DFT results

bare Al(111) surface, band of the Mo-F stretch of F bonded to Mo (mixed with the Al-F stretch of F bonded to Al and Mo; one mode per cell) at the reacting site after the step MoF6 → MoF5* + F*, in-plane cell area of 1.1 nm²; r²SCAN+rVV10 (remark: the product may have lower forms); avg. bond length (stretching bonds): 1.901 angstrom; Cartesian harmonic force constant k coupling the two atoms along their bond: 22.4 eV/Å²; contrib. of named motion to band: 77 %
isolated In atom on suspended defect-free graphene, strained 6% biaxially in tension, at the site where it adsorbs; r²SCAN+rVV10 (remark: the spin state depends on the k-mesh); μ_In (Hirshfeld): 0.00 μ_B; total spin magnetic moment: 0.0 μ_B
titanium monosilicide (TiSi) (space group Pnma), Re_{i}; r²SCAN (remark: not checked against measurements; it pushes an atom of Si off its site); solution energy of Re relative to bulk Re: 5.08 eV
pristine W(110), surface W atom (bonded to 2 H and 10 W; level with the adsorbate-free surface's top heavy atom) beside reacted H2Se (split into Se (on W) and 2 × H (on W)), adsorbate coverage of 0.88 per nm²; PBEsol ΔSCF on r²SCAN+rVV10 geometries (remark: its lab check passed, but had no case like this; other products may be lower); W 4f7/2 core-level binding energy relative to EF (calibrated against one experimental peak): 31.27 eV; W 4f7/2 relative binding energy (substrate line set to zero): -0.12 eV